Computed values

compound & space group & system & method & remark & result \\
\hline
clean h-La$_{2}$O$_{3}$(0001) surface & - & C atom (bonded to 3 H and N; one of 6 alike) of intact adsorbed HfCp(NMe2)3, 0.83 nm⁻² coverage & PBEsol ΔSCF on r2SCAN+rVV10 geometries & not checked against measurements; a little less sure, as it converged slowly & C 1s core-level shift relative to C bonded to 3 H and one N in gas-phase CpHf(NMe2)3 -0.68 eV \\
a shorted capacitor of polar (Pca21) Hf0.5Zr0.5O2 (001) between W(110) electrodes & - & 8 cation planes thick, ordered alloy, bcc W strained to fit the film, abrupt single-domain model, polarization counted from cubic fluorite, with Nb in place of the metal of the electrode's first plane at its top interface, polarized away from the top interface & TASK on r2SCAN+rVV10 geometries & the same calculation in HSE06 missed its lab check & n-type Schottky barrier with polarisation pointing away from the interface 1.45 eV; electron Schottky barrier height with polarization pointing toward the interface 2.39 eV; hole barrier height for polarization directed away from the interface 3.92 eV; p-type Schottky barrier with polarisation pointing towards the interface 2.97 eV \\
β-Ga$_{2}$O$_{3}$ & - & Li-vacancy pair (Li$_{\mathrm{Ga}}$–V$_{\mathrm{O}}$), Ga site with 4 O neighbours at a mean 1.84 Å and O site with 3 Ga neighbours at a mean 1.91 Å, magnetic moment 1 μ_B at q = +1 and 0 μ_B at q = 0 & hybrid DFT (HSE06) & the carrier changes its orbital on the way; the host also self-traps holes; such barriers missed their lab check, and real ones can be far lower & Marcus barrier for hole capture in charge state 0 0.01 eV \\
α-cristobalite SiO$_{2}$(101) surface with 2.4 trimethylsiloxy and 2.4 OH groups per nm² & - & band of the rock of CH3 bonded to Si (the highest in wavenumber of 3 such; 3 modes per cell) at the reacting site after the step O-H* + SiMe3(NMe2) → O-SiMe3* + HNMe2, simulation cell of 1.6 nm² & r2SCAN+rVV10 & such values missed their lab check in r2SCAN+rVV10; one of several forms of this termination; the product may have lower forms & min. harmonic freq. in the band 852 1/cm; highest harmonic frequency in the band 878 1/cm; harmonic vibrational wavenumber for light polarised along the surface normal 871 1/cm; harmonic vibrational wavenumber for polarisation in the surface plane 858 1/cm \\
amorphous In-Ga oxide (In:Ga = 1:5) & - & O atom (bonded to 1 In and 3 Ga at 1.89 to 2.20 Å), defect-free, quenched sample 4 & LAK on r2SCAN geometries & such values missed their lab check; a learned potential made the glass & ¹⁷O NMR quadrupolar coupling parameter C_Q 3.50 MHz \\
HfZrO$_{4}$ & #7 & W-Y pair (W$_{\mathrm{Hf}}$–Y$_{\mathrm{Zr}}$), polar orthorhombic phase, Hf and Zr in alternate (001) planes, charge -1, spin 1, about C1 symmetry, nucleus: Hf with 7 O at 2.03 to 2.26 Å, 3.48 Å from the atom with the most spin & r2SCAN on HSE06 geometries & - & ∫(ρ↑ − ρ↓) dV over the atom's Voronoi cell 0.004 electrons \\
cubic Al$_{8}$SbAs$_{7}$ & #216 & Ti-for-Al substitution (Ti$_{\mathrm{Al}}$), ordered-alloy host, Wyckoff position 16e, coordinated by 4 As atoms (mean bond length 2.48 Å) & DFT (r2SCAN) & - & d$_{min}$(Ti–As), q = +1 2.50 Å; displacement of Ti from the lattice site in charge state +1 0.04 Å; d$_{min}$(Ti–As), q = 0 2.54 Å; displacement of Ti from the lattice site in charge state 0 0.03 Å; d$_{min}$(Ti–As), q = -1 2.57 Å; displacement of Ti from the lattice site in charge state -1 0.01 Å \\
third transition state in the aqueous cleavage of the Si-N bond of Si(NHSiH3)2(NH2)-NHSiH3 (a cluster model of silicon nitride) by HF2⁻ with NH4⁺ & - & 3 further explicit waters, etchant at 1 mol/L, its parts already together, associative path; at this point: H transfer & B3LYP-D4/C-PCM & - & Si–N distance to the leaving group 1.999 Å; magnitude of the imaginary frequency ν‡ 1062 1/cm \\
amorphous Ga-Zn oxide (Ga:Zn = 5:1) & - & Ga atom (bonded to 5 O; 3.15 Å from the defect) at interstitial H (charge -1; as a hydroxyl; nearest metals Ga at 2.3 Å, Ga at 2.3 Å, Zn at 3.0 Å, Ga at 3.0 Å and Ga at 3.1 Å) & HSE06 on r2SCAN geometries & such values missed their lab check; a learned potential made the glass; the structure isn't a minimum in HSE06; metals trap two of the electrons & C_Q(⁷¹Ga) -6.7 MHz \\
H$_{2}$SO$_{4}$-mediated Si–O bond hydrolysis in Si(OSiH$_{3}$)$_{3}$–OH (SiO$_{2}$ cluster model) in water & - & explicit solvation by 3 extra waters, 1 molar etchant in preassociated form, associative channel & PBE0-D3(BJ)/SMD//B3LYP-D4 & this method missed its lab check & ΔG‡(25 °C, largest rise from reactants or any earlier minimum) 80.1 kJ/mol; log10 of the Eyring rate constant per bond (s⁻¹) at 25 °C and 1 M preassociated etchant -1.2 \\
hexagonal Zr & #194 & interstitial oxygen at the prism-plane ⟨a⟩-type edge dislocation, b = 1/3⟨11-20⟩, line direction [0001], slip plane (1$\bar{1}$00), one defect per 10.2 Å of dislocation line & DFT (PBEsol) & - & d$_{NN}$(O) at the dislocation core 2.23 Å; Löwdin charge on O at the dislocation core -0.56 e; distance from the dislocation core center to the most stable site 4.0 Å; excess Voronoi volume of its most stable site in the clean dislocation core 3.5 % \\
bare α-Al2O3(0001) & - & surface O atom (bonded to 3 Al, and to N of the adsorbate; 0.2 Å below the adsorbate-free surface's top heavy atom) beside intact adsorbed NH, coverage 0.73 per nm² & r2SCAN ΔSCF on r2SCAN+rVV10 geometries & - & O 1s BE (vs. E$_{vac}$ of the adsorbate-free surface, one-point calibration to experiment) 537.21 eV; O 1s CLS relative to the substrate component 1.87 eV; initial-state contribution to the substrate-referenced oxygen 1s binding-energy shift 1.70 eV; final-state term of ΔE$_{B}$(O 1s) relative to the substrate peak 0.17 eV \\
SiMe3(NMe2) adsorbed on TiN(111), with a full layer of F in the places of the next N & - & molecular adsorbate, areal density 1.08 nm⁻² & r2SCAN+rVV10 & an idealized termination & Bader charge on the adsorbate (net, positive for electron loss) 0.04 e; ΔΦ -0.17 eV \\
ferroelectric orthorhombic HfO$_{2}$ & - & La-Ta pair (La$_{\mathrm{Hf}}$–Ta$_{\mathrm{Hf}}$), charge -3, spin 1/2, about C1 symmetry, nucleus: O with 1 Ta at 2.00 Å, 1 Hf at 2.04 Å and 1 La at 2.45 Å, 2.0 Å from the atom with the most spin & hybrid DFT (HSE06) & the electron may be partly the host's own & isotropic ¹⁷O HFCC -1.24 MHz; axial component of the ¹⁷O hyperfine tensor, (A∥ − A$_{iso}$)/2 -6.75 MHz; C$_{Q}$(¹⁷O) 2.06 MHz; asymmetry parameter η 0.37; ∫(ρ↑ − ρ↓) dV over the atom's Voronoi cell 0.060 electrons; site-projected net spin of p character (PAW sphere) 0.022 electrons \\
a single F adatom on monolayer 1T-PtS2 & - & - & transition-state theory on rev-vdW-DF2 with r2SCAN+rVV10's prefactor & the same calculation in r2SCAN+rVV10 missed its lab check on barriers & single-path hopping rate in the most favourable direction at 25 °C 33000 s⁻¹; single-path hopping rate in the most favourable direction at 100 °C 1.6e+06 s⁻¹; single-path hopping rate in the most favourable direction at 250 °C 1.4e+08 s⁻¹; single-path hopping rate in the most favourable direction at 400 °C 1.7e+09 s⁻¹ \\
anatase TiO$_{2}$ & #141 & Cr-for-Ti substitution (Cr$_{\mathrm{Ti}}$), total magnetic moment 2 μB for q = +2 and 1 μB for q = +1 & DD-r2SCAN & the same atoms are lower as another defect; the spin is unsure; from an extrapolated curve; such values missed their lab check & reorganization energy in charge state +2, from the optimized geometry of charge state +1 1.18 eV; Huang–Rhys factor in charge state +2, starting from the geometry of charge state +1 26 \\
gas-phase dissociative ionization e⁻ + Si(nPr)(OMe)3 → Si(nPr)(OMe)2 + OCH3⁺ (rearranged) + 2 e⁻ & - & - & CCSD(T)//ωB97X-D3(BJ) & not checked against measurements & minimum energy thermochemically required for the reaction at 0 K 12.47 eV \\
GeCl$_{3}$I + HI → GeCl$_{2}$I$_{2}$ + HCl (gas-phase protonolysis) & - & - & ωB97M-V//ωB97X-D3(BJ) & - & heat of reaction ΔH at 298 K -6.8 kJ/mol; Δ$_{r}$G(100 °C, 1 bar) -6.8 kJ/mol; Δ$_{r}$G(200 °C, 1 bar) -6.5 kJ/mol; Δ$_{r}$G(300 °C, 1 bar) -6.1 kJ/mol; Δ$_{r}$G(400 °C, 1 bar) -5.8 kJ/mol \\
the reaction SiH3SiH2SiH2* → SiH3SiH2* + SiH2* on Co/Si-terminated CoSi2(110) & - & - & RPBE//rev-vdW-DF2 & a bond is so stretched that an adsorbate may be little more than its pieces; the barrier may be far too high, as the path may not begin at the reactant's lowest pose & activation energy from the adsorbed reactant 0.47 eV \\
an N vacancy near the interface of Si3N4 on the polar faces of Al0.25Ga0.75N & - & 3.9 Å into the Al0.25Ga0.75N from interface 1, the metal face, (0001), of Al0.25Ga0.75N against Si3N4, at a site bonded to 4 Ga & hybrid DFT (HSE06) & one site in one model; this method missed its lab check; includes rebonding & mass-weighted distortion ΔQ (+3/+1) 7.7 amu^½ Å \\
binding of the C$_{2}$H$_{3}$O$_{2}$⁻ anion to [Ba(H$_{2}$O)$_{9}$]²⁺ yielding [Ba(C$_{2}$H$_{3}$O$_{2}$)(H$_{2}$O)$_{8}$]⁺ + H$_{2}$O in water & - & ligand, in any protonation state: acetate & LC-ωPBE-D3(BJ)/SMD//B3LYP-D4 with no outer waters & the same calculation in ωB97M-V/SMD missed its lab check; the method's mean absolute error on like measurements is 10.4 log units & log₁₀ K$_{bind}$ (25 °C) 2.3 \\
4H-SiC & #186 & B-Cl pair (B$_{\mathrm{C}}$–Cl$_{\mathrm{C}}$), most stable geometry for each charge state & DD-r2SCAN & not checked against measurements & transition level ε(2+/1+) measured from the VBM 2.19 eV; d(E$_{T}$ − E$_{V}$)/dp, +2/+1 level 6 meV/GPa; pressure coefficient of E$_{C}$ − ε(+2/+1) -2 meV/GPa \\
amorphous InGaZnO4 with 6.9 OH per nm² & - & Sn atom (in C4H13N2OSn; bonded to O and 2 N, and to 3 O of the surface) of the adsorbed product of the step O-Sn(NMe2)3* + H2O → O-Sn(NMe2)2(OH)* + HNMe2 (earlier: Sn(NMe2)4 binds at O-H and loses NMe2 as HNMe2), coverage 0.86 per nm² & r2SCAN ΔSCF on r2SCAN+rVV10 geometries & not checked against measurements; one small patch, and a learned potential made the glass; the surface is metastable, as it has a lower form; the product may have lower forms & chemical shift of the Sn 3d5/2 binding energy relative to Sn bonded to 4 N in gaseous Sn(NMe2)4 -0.70 eV; initial-state part of the Sn 3d5/2 shift (relative to Sn bonded to 4 N in gaseous Sn(NMe2)4) 0.10 eV; final-state (screening) part of the Sn 3d5/2 shift (relative to Sn bonded to 4 N in gaseous Sn(NMe2)4) -0.80 eV \\
GaN & - & Sc-N pair (Sc$_{\mathrm{Ga}}$–N$_{\mathrm{i}}$), total magnetic moment 1 μB for q = 0 and 0 μB for q = -1 & DD-r2SCAN & such barriers missed their lab check, and real ones can be far lower & ΔE$_{b}$ for electron capture, q = 0 (classical, from potential energy curves along the configuration coordinate) 0.01 eV; non-radiative electron-capture barrier by Marcus theory, starting from charge state 0 0.00 eV; classical barrier for hole capture at charge state -1 (configuration-coordinate diagram) 2.03 eV; Marcus barrier for hole capture in charge state -1 0.74 eV \\
monoclinic ZrO2 & P21/c & Nb on Zr's site next to a vacancy of Zr, charge -3 & DFT (r2SCAN) & such values missed their lab check & O 1s binding energy shift relative to defect-free bulk in the initial-state approximation (single atom 1.3 Å from the defect centre) -0.36 eV; O 1s binding energy shift relative to defect-free bulk in the initial-state approximation (single atom 1.4 Å from the defect centre) -0.11 eV; O 1s binding energy shift relative to defect-free bulk in the initial-state approximation (single atom 2.5 Å from the defect centre) 0.00 eV; O 1s binding energy shift relative to defect-free bulk in the initial-state approximation (single atom 2.6 Å from the defect centre) -1.22 eV; initial-state O 1s BE shift vs. pristine bulk (one atom at 2.8 Å from the defect center, lower-valued of 2 distinct environments there) -0.92 eV; initial-state ΔE$_{B}$(O 1s) w.r.t. perfect crystal (one atom at r = 2.8 Å from defect center, higher-valued of 2 site types at this r) -0.45 eV \\
GaSb (F-43m) at a substitutional Ge doping level of 2.7×10²⁰ cm⁻³ (Sb-site dopant fraction x = 1.56%) & - & periodic dopant array, charge state q = 0, cell fixed to the undoped r2SCAN+rVV10 lattice, no SOC & TASK on r2SCAN geometries & the same calculation in HSE06 missed its lab check & calculated Δ(E$_{C}$ − E$_{V}$) on doping for the host-like band edges -0.028 eV \\
HfS$_{2}$, P-3m1 phase, with 4.17% of Hf replaced by Re (6.2 × 10^20 cm^-3) & - & periodically doped bulk layered solid, neutral dopants, cell held at the pristine r2SCAN+rVV10 size and shape, no spin-orbit interaction & LAK on r2SCAN+rVV10 geometries & not checked against measurements & shift ΔE of the lowest CBM-derived majority-spin level upon doping 0.051 eV; majority-spin spectral weight of the lowest CBM sublevel 75 %; shift ΔE of the second-lowest CBM-derived majority-spin level upon doping 0.213 eV; second-lowest split CB-edge level spectral weight, majority spin 9 % \\
diamond-cubic Ge & Fd-3m & vacancy of Ge next to interstitial F, at the measured lattice, charge -1, spin 1, about Cs symmetry & hybrid DFT (HSE06) & the ground state is unsure; probably depends on the cell's size & spin population summed over all F atoms 0.06 electrons; spin population summed over all Ge atoms 1.95 electrons \\
bare rutile SnO2(110) & - & ordered monolayer of the carboxylic acid C7H5F9O2 (R-COOH → RCOO* + H*, R = 1H,1H,2H,2H-perfluorohexyl, H* on a surface anion), 2.33 molecules per nm², 1 per cell & rev-vdW-DF2 & this kind of calculation missed its lab check; sensitive to the slab's thickness & monolayer height, measured from the uncoated surface's highest atom to the molecules' highest atom with H omitted 6.3 Å \\
amorphous In-Ga-Zn-O (In:Ga:Zn = 10:1:1) & - & O atom (bonded to 4 In; 3.46 Å from the defect) at an O vacancy (charge +2; the missing O was bonded to 2 In and 1 Zn; nearest metals Zn at 1.9 Å, In at 2.2 Å, In at 2.3 Å, In at 3.2 Å and In at 3.5 Å) & LAK on r2SCAN geometries & such values missed their lab check; a learned potential made the glass & ¹⁷O NMR quadrupolar coupling parameter C_Q 1.73 MHz \\
hexagonal AlN & #186 & cleavage along a (10$\bar{1}$0) plane decorated with Fe interstitials, B4 structure, planar density of iron atoms 1.62/nm², equivalent to 1 in 4 primitive cells of the plane, zero net cell charge, atomic layers 1.79 Å apart at the cleavage plane, each half ending in Al and N & DFT (r2SCAN) & - & maximum local magnetic moment at a rigid opening of 0.25 Å 1.87 μB; maximum local magnetic moment at a rigid opening of 0.45 Å 1.91 μB; maximum local magnetic moment at a rigid opening of 0.65 Å 1.98 μB; maximum local magnetic moment at a rigid opening of 0.9 Å 2.11 μB; maximum local magnetic moment at a rigid opening of 1.4 Å 2.30 μB; maximum local magnetic moment at a rigid opening of 2.2 Å 3.00 μB \\
gaseous VH(OEt)3 & - & name: triethoxohydridovanadium & binary-encounter-Bethe (BEB) theory on Hartree-Fock orbitals with an ωB97M-V threshold & not checked against measurements & electron-impact ionization rate constant (Maxwellian EEDF, T$_{e}$ = 2 eV) 3.7e-16 m³/s; electron-impact ionization rate constant (Maxwellian EEDF, T$_{e}$ = 3 eV) 3.1e-15 m³/s; electron-impact ionization rate constant (Maxwellian EEDF, T$_{e}$ = 5 eV) 2.3e-14 m³/s; electron-impact ionization rate constant (Maxwellian EEDF, T$_{e}$ = 10 eV) 1.4e-13 m³/s \\